Relaxed structures from a DFT study of the reaction C2H2(g) → C2H2* (addition to dangling bonds; one C atom bonds to the bare site) at a bare C atom on otherwise H-covered diamond(110); a neighbouring C bears H

They can include metastable forms, forms that only their symmetry keeps from distorting, and reference structures, such as a clean host or a free molecule. Many lattices were held, and may come from another functional. Learned potentials proposed many of the starting structures, and made any amorphous part.

A slab (98 C and 49 H atoms, net moment 1 μB), relaxed in r2SCAN+rVV10 with the first 48 atoms held:
147
Lattice="10.0618 0 0 0 10.6722 0 0 0 22.5" pbc="T T F"
H 0 0.266 6
H 2.515 0.266 6
H 5.031 0.266 6
H 7.546 0.266 6
H 1.258 2.402 6
H 3.773 2.402 6
H 6.289 2.402 6
H 8.804 2.402 6
H 0 3.823 6
H 2.515 3.823 6
H 5.031 3.823 6
H 7.546 3.823 6
H 1.258 5.96 6
H 3.773 5.96 6
H 6.289 5.96 6
H 8.804 5.96 6
H 0 7.381 6
H 2.515 7.381 6
H 5.031 7.381 6
H 7.546 7.381 6
H 1.258 9.517 6
H 3.773 9.517 6
H 6.289 9.517 6
H 8.804 9.517 6
C 0 0.889 6.882
C 2.515 0.889 6.882
C 5.031 0.889 6.882
C 7.546 0.889 6.882
C 1.258 1.779 6.882
C 3.773 1.779 6.882
C 6.289 1.779 6.882
C 8.804 1.779 6.882
C 0 4.447 6.882
C 2.515 4.447 6.882
C 5.031 4.447 6.882
C 7.546 4.447 6.882
C 1.258 5.336 6.882
C 3.773 5.336 6.882
C 6.289 5.336 6.882
C 8.804 5.336 6.882
C 0 8.004 6.882
C 2.515 8.004 6.882
C 5.031 8.004 6.882
C 7.546 8.004 6.882
C 1.258 8.893 6.882
C 3.773 8.893 6.882
C 6.289 8.893 6.882
C 8.804 8.893 6.882
C 1.258 2.669 8.126
C 3.773 2.67 8.126
C 6.289 2.67 8.126
C 8.804 2.669 8.126
C 0 3.556 8.125
C 2.515 3.557 8.126
C 5.031 3.553 8.115
C 7.547 3.557 8.126
C 1.257 6.227 8.126
C 3.773 6.227 8.124
C 6.289 6.227 8.124
C 8.804 6.227 8.126
C 0 7.114 8.126
C 2.515 7.114 8.126
C 5.031 7.114 8.125
C 7.546 7.114 8.126
C 1.258 9.784 8.127
C 3.773 9.784 8.127
C 6.289 9.784 8.126
C 8.804 9.784 8.127
C 0 10.671 8.127
C 2.516 10.671 8.126
C 5.031 10.671 8.126
C 7.546 10.671 8.126
C 0 0.892 9.388
C 2.515 0.893 9.39
C 5.031 0.894 9.39
C 7.547 0.893 9.39
C 1.258 1.777 9.388
C 3.772 1.775 9.385
C 6.29 1.775 9.385
C 8.804 1.777 9.388
C 0 4.449 9.387
C 2.515 4.451 9.386
C 5.031 4.456 9.385
C 7.547 4.451 9.386
C 1.257 5.334 9.387
C 3.772 5.334 9.382
C 6.29 5.334 9.382
C 8.805 5.334 9.387
C 0 8.007 9.388
C 2.517 8.005 9.391
C 5.031 8.006 9.388
C 7.545 8.005 9.39
C 1.259 8.89 9.39
C 3.774 8.89 9.389
C 6.288 8.89 9.389
C 8.803 8.89 9.39
C 5.031 3.505 10.535
C 1.259 2.687 10.619
C 3.779 2.706 10.633
C 6.283 2.706 10.632
C 8.803 2.687 10.619
C 0 3.54 10.619
C 2.513 3.547 10.621
C 7.549 3.547 10.621
C 1.257 6.242 10.62
C 3.777 6.235 10.617
C 6.285 6.235 10.617
C 8.805 6.242 10.62
C 0 7.097 10.619
C 2.519 7.09 10.624
C 5.031 7.091 10.618
C 7.543 7.09 10.624
C 1.258 9.802 10.621
C 3.774 9.802 10.62
C 6.288 9.802 10.619
C 8.803 9.802 10.621
C 0 10.655 10.62
C 2.517 10.656 10.621
C 5.031 10.656 10.622
C 7.545 10.656 10.621
H 0 0.581 11.537
H 2.519 0.582 11.538
H 5.031 0.581 11.54
H 7.542 0.582 11.538
H 1.26 2.091 11.537
H 3.794 2.102 11.544
H 6.268 2.102 11.544
H 8.801 2.091 11.537
H 0 4.137 11.536
H 2.504 4.147 11.535
H 7.558 4.147 11.535
H 1.253 5.643 11.536
H 3.803 5.609 11.52
H 6.259 5.609 11.52
H 8.809 5.643 11.536
H 0 7.695 11.536
H 2.521 7.687 11.541
H 5.031 7.687 11.537
H 7.541 7.687 11.541
H 1.259 9.204 11.538
H 3.774 9.204 11.538
H 6.288 9.203 11.535
H 8.803 9.204 11.538
H 5.049 3.58 13.095
C 5.071 2.814 13.843
C 5.098 1.924 14.647
H 5.121 1.14 15.367

A slab (98 C and 49 H atoms, net moment 1 μB), relaxed in r2SCAN+rVV10 with the first 48 atoms held:
147
Lattice="10.0618 0 0 0 10.6722 0 0 0 22.5" pbc="T T F"
H 0 0.266 6
H 2.515 0.266 6
H 5.031 0.266 6
H 7.546 0.266 6
H 1.258 2.402 6
H 3.773 2.402 6
H 6.289 2.402 6
H 8.804 2.402 6
H 0 3.823 6
H 2.515 3.823 6
H 5.031 3.823 6
H 7.546 3.823 6
H 1.258 5.96 6
H 3.773 5.96 6
H 6.289 5.96 6
H 8.804 5.96 6
H 0 7.381 6
H 2.515 7.381 6
H 5.031 7.381 6
H 7.546 7.381 6
H 1.258 9.517 6
H 3.773 9.517 6
H 6.289 9.517 6
H 8.804 9.517 6
C 0 0.889 6.882
C 2.515 0.889 6.882
C 5.031 0.889 6.882
C 7.546 0.889 6.882
C 1.258 1.779 6.882
C 3.773 1.779 6.882
C 6.289 1.779 6.882
C 8.804 1.779 6.882
C 0 4.447 6.882
C 2.515 4.447 6.882
C 5.031 4.447 6.882
C 7.546 4.447 6.882
C 1.258 5.336 6.882
C 3.773 5.336 6.882
C 6.289 5.336 6.882
C 8.804 5.336 6.882
C 0 8.004 6.882
C 2.515 8.004 6.882
C 5.031 8.004 6.882
C 7.546 8.004 6.882
C 1.258 8.893 6.882
C 3.773 8.893 6.882
C 6.289 8.893 6.882
C 8.804 8.893 6.882
C 0 0 8.122
C 1.258 2.67 8.125
C 3.773 2.67 8.126
C 6.289 2.67 8.125
C 8.804 2.67 8.125
C 0 3.557 8.125
C 2.516 3.557 8.125
C 5.031 3.554 8.146
C 7.546 3.557 8.125
C 1.258 6.226 8.125
C 3.775 6.224 8.126
C 6.287 6.224 8.126
C 8.804 6.226 8.125
C 0 7.113 8.124
C 2.516 7.113 8.124
C 5.031 7.112 8.127
C 7.546 7.113 8.124
C 1.257 9.786 8.122
C 3.774 9.784 8.124
C 6.288 9.784 8.124
C 8.805 9.786 8.122
C 2.515 10.67 8.123
C 5.031 10.67 8.123
C 7.547 10.67 8.123
C 0 0.892 9.383
C 2.514 0.891 9.383
C 5.031 0.89 9.381
C 7.548 0.89 9.383
C 1.257 1.775 9.384
C 3.773 1.773 9.377
C 6.289 1.773 9.376
C 8.805 1.775 9.384
C 2.516 4.448 9.388
C 7.546 4.448 9.388
C 0 4.45 9.386
C 5.031 4.456 9.44
C 1.258 5.334 9.387
C 3.771 5.335 9.395
C 6.291 5.335 9.395
C 8.804 5.334 9.386
C 0 8.008 9.383
C 2.512 8.013 9.38
C 5.031 8.007 9.389
C 7.55 8.013 9.38
C 1.256 8.894 9.381
C 3.773 8.892 9.384
C 6.289 8.892 9.384
C 8.806 8.894 9.381
C 1.256 2.685 10.616
C 3.761 2.66 10.612
C 6.302 2.66 10.61
C 8.806 2.684 10.615
C 0 3.54 10.616
C 2.515 3.533 10.615
C 7.548 3.533 10.614
C 1.258 6.249 10.614
C 8.804 6.249 10.614
C 3.757 6.257 10.61
C 6.304 6.257 10.611
C 0 7.099 10.615
C 2.508 7.112 10.606
C 5.031 7.096 10.624
C 7.553 7.111 10.607
C 1.257 9.801 10.613
C 3.773 9.802 10.616
C 6.289 9.802 10.616
C 8.805 9.801 10.613
C 0 10.655 10.614
C 2.514 10.653 10.615
C 5.031 10.656 10.614
C 7.548 10.653 10.615
C 5.032 3.51 10.709
H 0 0.58 11.532
H 2.509 0.576 11.534
H 5.031 0.583 11.531
H 7.553 0.576 11.534
H 3.725 2.041 11.509
H 6.339 2.04 11.506
H 1.256 2.088 11.534
H 8.806 2.088 11.533
H 0 4.136 11.534
H 2.522 4.122 11.538
H 7.54 4.121 11.537
H 1.267 5.655 11.534
H 3.696 5.665 11.517
H 6.362 5.664 11.518
H 8.796 5.654 11.534
H 0 7.697 11.532
H 2.508 7.708 11.525
H 5.031 7.694 11.542
H 7.554 7.707 11.525
H 1.255 9.203 11.53
H 3.774 9.204 11.533
H 6.288 9.204 11.533
H 8.806 9.203 11.53
C 5.036 4.023 12.19
H 5.012 5.078 12.431
C 5.061 3.227 13.227
H 5.087 2.178 13.488

A slab (98 C and 49 H atoms, net moment 1 μB), relaxed in r2SCAN+rVV10 with the first 48 atoms held:
147
Lattice="10.0618 0 0 0 10.6722 0 0 0 22.5" pbc="T T F"
H 0 0.266 6
H 2.515 0.266 6
H 5.031 0.266 6
H 7.546 0.266 6
H 1.258 2.402 6
H 3.773 2.402 6
H 6.289 2.402 6
H 8.804 2.402 6
H 0 3.823 6
H 2.515 3.823 6
H 5.031 3.823 6
H 7.546 3.823 6
H 1.258 5.96 6
H 3.773 5.96 6
H 6.289 5.96 6
H 8.804 5.96 6
H 0 7.381 6
H 2.515 7.381 6
H 5.031 7.381 6
H 7.546 7.381 6
H 1.258 9.517 6
H 3.773 9.517 6
H 6.289 9.517 6
H 8.804 9.517 6
C 0 0.889 6.882
C 2.515 0.889 6.882
C 5.031 0.889 6.882
C 7.546 0.889 6.882
C 1.258 1.779 6.882
C 3.773 1.779 6.882
C 6.289 1.779 6.882
C 8.804 1.779 6.882
C 0 4.447 6.882
C 2.515 4.447 6.882
C 5.031 4.447 6.882
C 7.546 4.447 6.882
C 1.258 5.336 6.882
C 3.773 5.336 6.882
C 6.289 5.336 6.882
C 8.804 5.336 6.882
C 0 8.004 6.882
C 2.515 8.004 6.882
C 5.031 8.004 6.882
C 7.546 8.004 6.882
C 1.258 8.893 6.882
C 3.773 8.893 6.882
C 6.289 8.893 6.882
C 8.804 8.893 6.882
C 1.258 2.669 8.126
C 3.773 2.67 8.126
C 6.289 2.67 8.124
C 8.804 2.669 8.126
C 0 3.556 8.125
C 2.515 3.556 8.125
C 5.031 3.553 8.114
C 7.547 3.557 8.125
C 1.258 6.227 8.126
C 3.773 6.227 8.124
C 6.289 6.227 8.124
C 8.804 6.227 8.126
C 0 7.114 8.126
C 2.515 7.114 8.126
C 5.031 7.114 8.125
C 7.546 7.114 8.126
C 1.258 9.784 8.127
C 3.773 9.784 8.127
C 6.289 9.784 8.127
C 8.804 9.783 8.127
C 0 10.671 8.127
C 2.516 10.671 8.126
C 5.031 10.671 8.126
C 7.546 10.671 8.126
C 0 0.892 9.388
C 2.515 0.893 9.39
C 5.031 0.894 9.39
C 7.547 0.893 9.389
C 1.258 1.777 9.388
C 3.773 1.774 9.386
C 6.29 1.774 9.383
C 8.804 1.777 9.388
C 0 4.449 9.387
C 2.515 4.45 9.386
C 5.031 4.457 9.384
C 7.547 4.451 9.386
C 1.257 5.334 9.387
C 3.772 5.335 9.382
C 6.29 5.335 9.382
C 8.804 5.334 9.386
C 0 8.007 9.388
C 2.517 8.005 9.391
C 5.031 8.006 9.388
C 7.545 8.005 9.39
C 1.258 8.89 9.389
C 3.774 8.89 9.389
C 6.289 8.89 9.389
C 8.803 8.89 9.39
C 5.032 3.506 10.533
C 1.259 2.687 10.619
C 3.78 2.708 10.634
C 6.283 2.705 10.629
C 8.802 2.687 10.619
C 0 3.539 10.618
C 2.513 3.547 10.621
C 7.548 3.547 10.621
C 1.257 6.242 10.62
C 3.777 6.235 10.617
C 6.285 6.235 10.617
C 8.805 6.242 10.62
C 0 7.096 10.619
C 2.518 7.09 10.624
C 5.031 7.091 10.619
C 7.544 7.09 10.624
C 1.258 9.802 10.621
C 3.774 9.802 10.62
C 6.288 9.802 10.62
C 8.803 9.802 10.621
C 0 10.655 10.62
C 2.516 10.655 10.621
C 5.031 10.656 10.621
C 7.545 10.656 10.621
H 0 0.581 11.537
H 2.519 0.582 11.537
H 5.033 0.581 11.539
H 7.542 0.583 11.538
H 1.259 2.09 11.536
H 3.798 2.106 11.549
H 6.269 2.102 11.539
H 8.8 2.091 11.538
H -0.001 4.137 11.535
H 2.502 4.149 11.535
H 7.556 4.143 11.537
H 1.252 5.643 11.536
H 3.802 5.61 11.521
H 6.262 5.611 11.521
H 8.808 5.642 11.536
H 0 7.694 11.537
H 2.52 7.687 11.542
H 5.031 7.687 11.537
H 7.542 7.687 11.541
H 1.259 9.204 11.538
H 3.774 9.204 11.537
H 6.288 9.204 11.538
H 8.802 9.204 11.538
H 5.214 3.773 12.957
C 5.635 3.236 13.784
C 6.134 2.601 14.671
H 6.572 2.044 15.465
